Simulation summary

[scalar-relativistic MP2] an isolated pair of neutral Re and Ir atoms, lowest electronic state found, classical scattering by the repulsive part of the potential, by centre-of-mass energy (remark: not checked against measurements; less sure, as one determinant describes the pair poorly; far from CCSD(T), as second order isn't enough): elastic momentum-transfer cross section Qm at 100 eV = 5.18 Å²
[PBEsol ΔSCF on HSE06 geometries] atomistic model 3 of SiO2 on the (001) surface of silicon, Si atom (bonded to 3 O at 1.63 to 1.64 Å and 1 Si at 2.32 Å; bonded to the added O; 0.3 Å into the Si from the interface) at a regular Si-Si bond with added O (charge 0; 1.5 Å into the Si from the interface) in a stack (remark: atoms' shifts narrowly missed their lab check; one small model of the interface; the frozen core made Si's shifts 12% too large in test molecules): ΔEB(Si 2p) referenced to the mean EB inside the Si without the defect = 2.41 eV, initial-state (IS) core-level shift ΔEIS of Si 2p, with the mean binding energy inside the defect-free silicon taken as zero = 1.24 eV, final-state relaxation part of the Si 2p chemical shift vs. the average line inside defect-free silicon = 1.17 eV
[PBE0-D3(BJ)//ωB97X-D3(BJ)] gas-phase dissociative electron attachment e⁻ + WHEt5 → WHEt4 + C2H5⁻ (remark: not checked against measurements): thermochemical onset at 0 K = 1.85 eV
[ωB97M-V with measured sublimation enthalpies] reaction Ir(hfac)(CO)2(g) + NH3(g) → Ir(s) + 2 CF3CHO(g) + HCN(g) + 2 CO(g) + 1/2 H2(g), hfac: hexafluoroacetylacetonate (remark: this method missed its lab check): reaction enthalpy ΔH at T = 298 K = 3.01 eV